Q: What does MS2 give for rock-salt SrTe (P = 2 GPa)?
A: The CBM effective mass is 0.34 m0.

Task: estimate the DFT-LDA result for La4PTe3 (space group Pm-3m, no. 221).
Answer: calculated band gap 0.00 eV